the gas-phase dissociation SnOI → SnO + I was studied in PBE0-D3(BJ)//ωB97X-D3(BJ) (remark: not checked against measurements), where its bond dissociation energy at 0 K equals 1.01 eV.

the gas-phase dissociation Si(nBu)F2 → Si(nBu)F + F was studied in ωB97M-V//ωB97X-D3(BJ) (remark: not checked against measurements), where its bond dissociation energy at 0 K equals 5.04 eV.

Within ωB97M-V//ωB97X-D3(BJ), the reaction BH$_{2}$(CO)(g) → BH(CO)(g) + H(g) (remark: not checked against measurements) is found to have a bond dissociation energy at 0 K of 3.81 eV.

the gas-phase dissociation BCl3(PH3) → BCl2(PH3) + Cl was studied in ωB97M-V//ωB97X-D3(BJ) (remark: not checked against measurements), where its bond dissociation energy at 0 K equals 4.50 eV.

the reaction YCl$_{2}$I(g) → YCl$_{2}$(g) + I(g) was studied in PBE0-D3(BJ)//ωB97X-D3(BJ) (remark: not checked against measurements), where its bond dissociation energy at 0 K equals 3.84 eV.

the gas-phase dissociation MePO3H2 → CH3P(O)OH + OH (parent molecule: methylphosphonic acid) was studied in B2GP-PLYP-D3(BJ)//ωB97X-D3(BJ) (remark: not checked against measurements), where its bond dissociation energy at 0 K equals 5.04 eV.

Within PBE0-D3(BJ)//ωB97X-D3(BJ), loss of the allyl radical from gaseous Zn(C3H5) (remark: not checked against measurements) is found to have a bond dissociation energy at 0 K of 0.10 eV.

the reaction MoO$_{2}$H$_{2}$(g) → MoO$_{2}$H(g) + H(g) was studied in PBE0-D3(BJ)//ωB97X-D3(BJ) (remark: not checked against measurements), where its bond dissociation energy at 0 K equals 2.89 eV.

cleavage of the Ge(NH$_{2}$)$_{2}$–NH$_{2}$ bond in gas-phase Ge(NH$_{2}$)$_{3}$ was studied in ωB97M-V//ωB97X-D3(BJ) (remark: not checked against measurements), where its bond dissociation energy at 0 K equals 1.39 eV.

Within B2GP-PLYP-D3(BJ)//ωB97X-D3(BJ), the gas-phase dissociation Ru(C2Me2)(CO)3 → Ru(C2Me2)(CO)2 + CO (C2Me2: 2-butyne) (remark: not checked against measurements) is found to have a bond dissociation energy at 0 K of 1.56 eV.

Within ωB97M-V//ωB97X-D3(BJ), the gas-phase dissociation SiCpMe → SiMe + Cp (remark: not checked against measurements) is found to have a bond dissociation energy at 0 K of 3.06 eV.

the reaction SnCl$_{2}$(NH$_{3}$)(g) → SnCl(NH$_{3}$)(g) + Cl(g) was studied in CCSD(T)//ωB97X-D3(BJ) (remark: not checked against measurements), where its bond dissociation energy at 0 K equals 4.14 eV.